First-principles data

crystal	symmetry	system	theory	net magnetization [μB/atom]	experimental value
NiAs-type manganese monoantimonide	#194	using the MnBi cell parameters	DFT-PBEsol	1.7	unstrained MnSb (NiAs type, P63/mmc): saturation moment per atom = 1.75 μB (extrapolated to 0 K)